Computed values

According to MACE-MPA-0 (machine-learned potential), rhombohedral Sn$_{3}$Bi$_{2}$Sb$_{6}$ [R3m] (remark: without LO-TO splitting) has a highest optical phonon frequency at Γ of 132 cm-1.

According to PET-OMAD-S (machine-learned potential), orthorhombic Li$_{2}$SiS$_{2}$Se [Imm2] (remark: without LO-TO splitting) has a highest optical phonon frequency at Γ of 579 cm-1.

At the GGA-PBEsol level, Mn3Ir [I4/mmm] shows a density of 13.01 g/cm3, a nearest-neighbor distance averaged over all atoms of 2.511 Å, a unit-cell parameter a of 3.570 Å, a c-axis lattice parameter of 14.30 Å and a mean distance d$_{avg}$ of the 12 nearest atoms from the Ir site of 2.526 Å. As measured, Mn3Ir (L12 (AuCu3 type), Pm-3m) has a density of 11070 kg/m³, or 11.07 g/cm³.

At the GLLB-SC level, GaAl2P3 [P3m1] (-0.8% uniaxial strain along [0001]) shows a computed direct band gap of 3.197 eV.

According to HSE06, trigonal Lu$_{2}$YLa$_{3}$O$_{9}$ [P3m1] (uniaxial strain ∥ [0001]: +1.5%) has a mean transverse normal strain of -0.366 %.

According to LDA, monoclinic NbOCl$_{2}$ (niobium oxydichloride) [C2/m] has a computed band-gap energy of 0.52 eV.

At the r²SCAN level, V11Ir [Immm] shows a bulk modulus K of 214 GPa.

At the r²SCAN+rVV10 level, orthorhombic ZnGeP$_{2}$ (ZGP) [Pmn2$_{1}$] shows a median optical transition energy of 3.913 eV.